Simulation summary

According to HSE06 hybrid DFT, SrGaB2S5O (P1) (remark: doubtful: the cell and its end members may not have kept one structure) has an alloy formation enthalpy from the R-3 parent compounds SrGaB2O6 and SrGaB2S6 of -55.04 meV/atom.
According to r2SCAN meta-GGA, SrGaB2S3O3 (P1) (remark: doubtful: the cell and its end members may not have kept one structure) has an alloy formation enthalpy from the R-3 parent compounds SrGaB2O6 and SrGaB2S6 of -44.95 meV/atom.